Simulation summary

compound & symmetry & system & method & result \\
\hline
YScCu$_{2}$O$_{2}$Se$_{2}$ & No. 99 & neutral antisite Cu on the Se sublattice (site 2 of 2), pure-element reservoirs, 32-atom supercell & PBEsol & energy of formation 3.3 eV \\
Ag2CdSiS3Te & Cm & - & r2SCAN & unit-cell parameter a 8.237 Å; b-axis lattice constant 7.939 Å; unit-cell parameter c 7.136 Å \\